## low-density amorphous InGaZnO4 (4.75 g/cm³), H atom (neighbours Ga at 1.64 Å (which has 3 O), In at 2.00 Å (4 O); nearest O at 2.61 and 2.70 Å) at an O vacancy holding two H (charge +1; as two H on metals; the missing O was bonded to 2 In and 1 Ga; nearest metals Ga at 1.7 Å, In at 2.0 Å, In at 2.4 Å, Ga at 3.3 Å and Zn at 3.9 Å)
LAK on r2SCAN geometries results
remark: a learned potential made the glass; the structure isn't a minimum in HSE06; this form is never the stable one in HSE06
s-like net spin within the atom's PAW radius: 0.004 electrons

## amorphous Ga-Zn-O with Ga:Zn = 1:1, Ga atom (neighbours O at 1.82, 1.83, 1.84 and 1.88 Å; H at 2.08 Å; nearest metal Zn at 2.87 Å; 2.0 Å from the defect) at an O vacancy holding two H (charge +1; as two H on metals; the missing O was bonded to 2 Ga and 1 Zn; nearest metals Ga at 2.0 Å, Zn at 2.0 Å, Ga at 2.4 Å, Zn at 3.1 Å and Ga at 3.2 Å)
r2SCAN meta-GGA results
remark: a learned potential made the glass; the structure isn't a minimum in HSE06; this form is never the stable one in HSE06
s-like net spin within the atom's PAW radius: -0.002 electrons
p-projected spin density integrated over the atomic PAW sphere: 0.003 electrons
n_d↑ − n_d↓ in the atom's PAW sphere: 0.011 electrons

## amorphous indium gallium zinc oxide with an atomic ratio of In:Ga:Zn = 1:3:6, Ga atom (neighbours O at 1.80, 1.83, 1.86 and 1.93 Å; nearest metal Zn at 3.02 Å; 3.93 Å from the defect) at an O vacancy (charge +1; the missing O was bonded to 1 Ga and 3 Zn; nearest metals Zn at 1.7 Å, Zn at 1.7 Å, Zn at 2.5 Å, Ga at 2.8 Å and Zn at 3.1 Å)
r2SCAN meta-GGA results
remark: a learned potential made the glass; this form is never the stable one in HSE06
s-like net spin within the atom's PAW radius: 0.002 electrons
p-projected spin density integrated over the atomic PAW sphere: 0.002 electrons
n_d↑ − n_d↓ in the atom's PAW sphere: 0.001 electrons

## Ga2O3 in the amorphous phase, Ga atom (neighbours O at 1.87, 1.89, 1.94, 1.98 and 2.17 Å; nearest metal Ga at 2.83 Å; 1.9 Å from the defect) at an O vacancy (charge +1; the missing O was bonded to 3 Ga; nearest metals Ga at 1.8 Å, Ga at 1.9 Å, Ga at 2.2 Å, Ga at 3.4 Å and Ga at 3.5 Å)
LAK on r2SCAN geometries results
remark: a learned potential made the glass; this form is never the stable one in HSE06
s-like net spin within the atom's PAW radius: 0.008 electrons
p-projected spin density integrated over the atomic PAW sphere: 0.013 electrons
n_d↑ − n_d↓ in the atom's PAW sphere: 0.009 electrons